Relaxed structures from a DFT study of C on O's site next to Y on Zr's site in ZrO2 (P21/c); at a 4-fold site of O

They can include metastable forms, forms that only their symmetry keeps from distorting, and reference structures, such as a clean host or a free molecule. Many lattices were held, and may come from another functional. Learned potentials proposed many of the starting structures, and made any amorphous part.

A supercell with the defect (1 C, 47 O, 1 Y and 23 Zr atoms, charge -1), relaxed in r2SCAN:
72
Lattice="-6.0151 5.2249 5.2704 -6.0151 -5.2249 5.2704 3.43 0 10.5114" pbc="T T T"
O -3.539 0.847 3.481
Zr -1.784 -0.19 3.743
Zr -4.634 -2.799 4.162
O -2.917 -1.73 4.447
O -1.107 1.264 5.159
O -5.739 -1.283 5.391
O -0.623 -1.269 5.407
O -3.898 -3.438 6.038
O -3.978 1.765 6.092
Zr -2.211 -2.411 6.364
Zr -2.221 2.822 6.358
Zr -7.41 2.74 6.564
Zr -5.098 0.199 6.801
Zr 0.009 0.214 6.777
O -3.334 -0.846 7.08
O -6.782 -3.858 7.813
O -1.561 1.348 7.782
O -6.658 1.264 7.859
O -6.189 -1.366 8.018
O -1.008 -1.352 8.039
O -6.273 3.806 8.099
O 0.715 0.823 8.748
O -9.483 0.892 8.674
O -4.337 0.864 8.737
O -4.37 -4.355 8.767
Zr 2.57 -0.024 8.851
Zr -7.793 -0.254 9.013
Zr -2.606 -0.208 9.005
Zr -5.541 -2.86 9.416
Zr -5.546 2.364 9.465
O -9.056 -1.715 9.724
O -3.802 -1.739 9.697
O -3.816 3.461 9.712
O -7.125 1.241 10.437
O -1.98 1.28 10.425
O -6.663 -1.285 10.631
O -1.451 -1.258 10.628
O 0.349 1.767 11.349
O -4.801 -3.46 11.383
O -4.807 1.746 11.38
Zr -3.059 -2.358 11.596
Zr -3.068 2.847 11.627
Y -11.224 0.126 11.984
Zr -5.989 0.194 12.058
Zr -0.818 0.241 12.079
O -4.24 -0.855 12.316
O -4.268 4.375 12.292
O -9.331 -0.907 12.371
O 0.837 -0.903 12.36
O -2.336 -3.842 12.953
O -7.541 1.344 13.058
O -2.432 1.36 13.056
O -1.877 3.907 13.161
O -7.024 -1.351 13.268
O -1.937 -1.326 13.264
O -5.222 0.879 13.975
Zr -8.679 -0.23 14.236
Zr -3.481 -0.232 14.278
Zr -6.424 -2.818 14.694
Zr -6.418 2.351 14.674
Zr -1.375 2.416 14.677
O -4.687 -1.733 14.957
O -4.157 3.352 14.956
O -2.845 -3.808 15.554
O -7.977 1.285 15.619
O -2.854 1.15 15.726
C -2.877 3.851 15.687
O -7.507 -1.259 15.862
O -5.711 1.758 16.543
Zr -3.893 -2.407 16.879
Zr -6.816 0.192 17.272
O -5.068 -0.851 17.572

A supercell with the defect (1 C, 47 O, 1 Y and 23 Zr atoms, charge -1), relaxed in HSE06:
72
Lattice="-6.0151 5.2249 5.2704 -6.0151 -5.2249 5.2704 3.43 0 10.5114" pbc="T T T"
O -3.518 0.877 3.446
Zr -1.786 -0.188 3.742
Zr -4.628 -2.796 4.165
O -2.942 -1.688 4.479
O -1.093 1.265 5.152
O -5.754 -1.286 5.403
O -0.635 -1.27 5.418
O -3.876 -3.464 6.006
O -3.956 1.731 6.059
Zr -2.216 -2.405 6.361
Zr -2.225 2.823 6.357
Zr -7.416 2.745 6.564
Zr -5.096 0.2 6.798
Zr 0.016 0.216 6.78
O -3.354 -0.876 7.11
O -6.769 -3.858 7.808
O -6.65 1.263 7.845
O -1.55 1.343 7.774
O -6.203 -1.363 8.027
O -1.021 -1.351 8.051
O -6.289 3.804 8.11
O -9.463 0.925 8.646
O -4.351 -4.328 8.743
O -4.324 0.891 8.71
O 0.737 0.855 8.718
Zr 2.576 -0.028 8.853
Zr -7.797 -0.254 9.011
Zr -2.613 -0.209 9.005
Zr -5.536 -2.863 9.416
Zr -5.541 2.362 9.464
O -3.817 -1.714 9.724
O -3.834 3.487 9.741
O -9.072 -1.683 9.752
O -7.111 1.246 10.426
O -1.967 1.281 10.416
O -6.678 -1.283 10.639
O -1.464 -1.263 10.636
O 0.365 1.741 11.321
O -4.788 -3.482 11.359
O -4.79 1.721 11.355
Zr -3.064 -2.355 11.597
Zr -3.071 2.851 11.626
Y -11.222 0.127 11.985
Zr -5.985 0.197 12.057
Zr -0.814 0.244 12.08
O -4.256 -0.879 12.341
O -4.281 4.351 12.321
O -9.36 -0.95 12.404
O 0.823 -0.924 12.381
O -2.329 -3.844 12.949
O -7.535 1.339 13.047
O -2.419 1.363 13.048
O -1.886 3.913 13.165
O -7.037 -1.348 13.274
O -1.948 -1.32 13.273
O -5.214 0.899 13.951
Zr -8.684 -0.237 14.235
Zr -3.487 -0.232 14.277
Zr -6.419 -2.82 14.695
Zr -6.431 2.338 14.67
Zr -1.369 2.415 14.679
O -4.701 -1.708 14.984
O -4.158 3.376 14.984
O -2.832 -3.805 15.547
O -7.97 1.282 15.613
O -2.834 1.148 15.708
C -2.879 3.848 15.691
O -7.517 -1.262 15.87
O -5.696 1.732 16.516
Zr -3.897 -2.406 16.879
Zr -6.812 0.195 17.278
O -5.086 -0.878 17.6

A supercell with the defect (1 C, 47 O, 1 Y and 23 Zr atoms, charge -1), relaxed in PBEsol:
72
Lattice="-6.0151 5.2249 5.2704 -6.0151 -5.2249 5.2704 3.43 0 10.5114" pbc="T T T"
O -3.527 0.872 3.461
Zr -1.782 -0.191 3.736
Zr -4.636 -2.8 4.161
O -2.936 -1.703 4.462
O -1.102 1.262 5.156
O -5.746 -1.276 5.394
O -0.63 -1.268 5.408
O -3.89 -3.449 6.02
O -3.957 1.74 6.073
Zr -2.216 -2.4 6.358
Zr -2.218 2.825 6.353
Zr -7.398 2.748 6.556
Zr -5.097 0.207 6.804
Zr 0.008 0.217 6.779
O -3.348 -0.863 7.099
O -6.778 -3.856 7.811
O -1.555 1.344 7.783
O -6.656 1.269 7.856
O -6.195 -1.365 8.021
O -1.016 -1.358 8.039
O -6.278 3.809 8.104
O 0.727 0.825 8.745
O -9.473 0.91 8.656
O -4.329 0.876 8.729
O -4.36 -4.347 8.761
Zr 2.588 -0.017 8.851
Zr -7.797 -0.263 9.01
Zr -2.607 -0.214 9.007
Zr -5.544 -2.869 9.415
Zr -5.554 2.357 9.467
O -9.059 -1.708 9.73
O -3.813 -1.73 9.711
O -3.829 3.465 9.729
O -7.127 1.242 10.435
O -1.977 1.276 10.426
O -6.666 -1.282 10.633
O -1.459 -1.265 10.63
O 0.358 1.76 11.337
O -4.8 -3.466 11.378
O -4.804 1.736 11.373
Zr -3.071 -2.343 11.603
Zr -3.069 2.855 11.636
Y -11.223 0.132 11.985
Zr -5.999 0.205 12.059
Zr -0.82 0.25 12.081
O -4.257 -0.859 12.332
O -4.276 4.368 12.306
O -9.349 -0.931 12.387
O 0.829 -0.914 12.359
O -2.33 -3.835 12.952
O -7.558 1.336 13.055
O -2.431 1.359 13.054
O -1.875 3.915 13.162
O -7.029 -1.353 13.271
O -1.948 -1.319 13.268
O -5.222 0.903 13.964
Zr -8.685 -0.254 14.238
Zr -3.486 -0.231 14.281
Zr -6.426 -2.827 14.696
Zr -6.474 2.327 14.668
Zr -1.39 2.414 14.681
O -4.024 3.325 14.938
O -4.698 -1.719 14.966
O -2.846 -3.794 15.553
O -7.992 1.272 15.623
O -2.844 1.155 15.731
C -2.841 3.879 15.709
O -7.511 -1.263 15.865
O -5.701 1.756 16.513
Zr -3.889 -2.397 16.88
Zr -6.814 0.204 17.269
O -5.078 -0.856 17.579

A supercell with the defect (1 C, 47 O, 1 Y and 23 Zr atoms, charge -1), relaxed in RPBE:
72
Lattice="-6.0151 5.2249 5.2704 -6.0151 -5.2249 5.2704 3.43 0 10.5114" pbc="T T T"
O -3.563 0.805 3.528
Zr -1.781 -0.194 3.743
Zr -4.634 -2.802 4.163
O -2.883 -1.786 4.405
O -1.122 1.264 5.166
O -5.725 -1.278 5.382
O -0.611 -1.263 5.395
O -3.93 -3.396 6.082
O -4.015 1.821 6.14
Zr -2.211 -2.411 6.365
Zr -2.22 2.829 6.361
Zr -7.401 2.742 6.559
Zr -5.099 0.203 6.802
Zr 0.004 0.216 6.775
O -3.306 -0.8 7.037
O -6.792 -3.859 7.815
O -1.573 1.355 7.791
O -6.671 1.266 7.87
O -6.175 -1.373 8.008
O -0.994 -1.358 8.031
O -6.251 3.804 8.085
O -9.514 0.844 8.719
O -4.398 -4.4 8.801
Zr 2.567 -0.019 8.847
O -4.359 0.822 8.774
O 0.695 0.791 8.778
Zr -7.79 -0.26 9.016
Zr -2.602 -0.209 9.004
Zr -5.543 -2.866 9.414
Zr -5.55 2.361 9.465
O -9.031 -1.758 9.69
O -3.778 -1.778 9.657
O -3.79 3.42 9.67
O -7.14 1.234 10.447
O -1.99 1.274 10.433
O -6.646 -1.282 10.624
O -1.44 -1.253 10.624
O -4.82 -3.431 11.41
O -4.828 1.78 11.41
O 0.333 1.797 11.381
Zr -3.059 -2.355 11.592
Zr -3.065 2.847 11.625
Y -11.232 0.119 11.974
Zr -5.994 0.199 12.059
Zr -0.817 0.241 12.083
O 0.86 -0.872 12.334
O -9.298 -0.848 12.322
O -4.222 -0.821 12.283
O -4.248 4.409 12.253
O -2.343 -3.834 12.957
O -7.553 1.349 13.067
O -2.441 1.364 13.061
O -1.867 3.902 13.158
O -7.011 -1.356 13.263
O -1.926 -1.331 13.258
O -5.233 0.861 14.005
Zr -8.68 -0.23 14.233
Zr -3.476 -0.234 14.278
Zr -6.427 -2.821 14.696
Zr -6.424 2.351 14.68
Zr -1.379 2.421 14.678
O -4.67 -1.761 14.926
O -4.15 3.346 14.935
O -2.856 -3.818 15.562
O -7.988 1.28 15.625
O -2.872 1.149 15.738
C -2.871 3.849 15.675
O -7.495 -1.254 15.857
O -5.732 1.79 16.577
Zr -3.889 -2.405 16.879
Zr -6.817 0.192 17.274
O -5.049 -0.822 17.544
